| crystal | system | theory | remark | result |
|---|---|---|---|---|
| F-terminated Si(100)-(2×1) (one F per dimer atom) | one impact of a neutral 25 eV Ar atom, incident along the normal, aimed at a point 0.1 Å from the middle of the widest gap between the top atoms, on a line that passes 1.89 Å from Si 1.2 Å below the top and 0.15 Å from Si 2.5 Å below the top, slab at 0 K, depths below the host's highest atom, negative above it | r²SCAN molecular dynamics | one trajectory, not a mean | potential energy gained by the system at time 37.6 fs 8.18 eV; potential energy gained by the system at time 46 fs 13.94 eV; potential energy gained by the system at time 130.5 fs 19.51 eV; potential energy gained by the system at time 256.5 fs 14.66 eV; potential energy gained by the system at time 424.5 fs 11.51 eV; potential energy gained by the system at time 550.5 fs 11.16 eV |
| clean W(100) | one impact of a neutral 25 eV He atom, incident along the normal, on a line that passes 1.87 Å from W at the top and 0.60 Å from W 1.5 Å below the top, slab at 0 K, depths below the host's highest atom, negative above it | r²SCAN molecular dynamics | one trajectory, not a mean | potential energy gained by the system at time 12 fs 17.55 eV; potential energy gained by the system at time 12.9 fs 13.84 eV; potential energy gained by the system at time 17.5 fs 12.36 eV; potential energy gained by the system at time 22.7 fs 3.05 eV; potential energy gained by the system at time 26.8 fs 0.88 eV; potential energy gained by the system at time 30.7 fs 0.48 eV |